Computed values

Calculations on the (100) surface plane of Mg$_2$HgZnS$_4$ (#121) (5.7 Å thick) with WC yield a calculated smallest direct gap of 2.274 eV.
Calculations on Al substituting for W in SrWO4 (C2/c) (1 in 4) with HSE06 yield a calculated widest gap near the Fermi level of 2.911 eV, a calculated gap between filled and empty levels of 0.999 eV, a net spin moment of the cell of 3 μB and a largest spin moment on one atom of 0.603 μB.